Si(100)-2×1 slab with the dangling bond of every dimer atom saturated by one H, reaction Si-H* + PO(OMe)3 → Si-PO(OMe)2* + MeOH (ligand exchange on a hydrogen-ended surface), periodic cell with a 1.18 nm² cross section by r²SCAN+rVV10 => TS bond length of the new H-O bond 1.03 Å, TS bond length of the new P-Si bond 2.97 Å, TS bond length of the scissile Si-H bond 2.09 Å, TS bond length of the scissile P-O bond 1.84 Å, saddle-point imaginary-mode frequency (lower bound) 243 cm⁻¹
amorphous SiO2 with 4.1 OH per nm², reaction O-H* + O-Ni(acac)* → (O)2Ni* + Hacac (later ligand exchange; following O-H* + Ni(acac)2 → O-Ni(acac)* + Hacac; the grafted Ni is bonded to one O, one OH and one Si of the surface), 1.45 nm² cell by r²SCAN+rVV10 (remark: a structure isn't fully relaxed; one patch of a glass that a learned potential made) => transition-state interatomic distance of the H–O bond made in the reaction 1.17 Å, d(O–H) at the TS (bond cleaved) 1.26 Å, TS bond length of the shorter of the two Ni–O bonds that are cleaved 1.81 Å, transition-state interatomic distance of the Ni–O bond broken in the reaction, larger of two values 1.86 Å, lower bound on the imaginary mode frequency at the first-order saddle point 707 cm⁻¹
β-Si3N4(0001) with 6.0 NH2 and 6.0 NH per nm², reaction N-H* + Sb(OEt)3 → N-Sb(OEt)2* + EtOH (first ligand exchange), 1.50 nm² cell by r²SCAN+rVV10 => transition-state interatomic distance of the H–O bond made in the reaction 1.24 Å, transition-state interatomic distance of the Sb–N bond made in the reaction 2.12 Å, d(N–H) at the TS (bond cleaved) 1.28 Å, d(Sb–O) at the TS (bond cleaved) 2.43 Å, lower bound on the imaginary mode frequency at the first-order saddle point 1065 cm⁻¹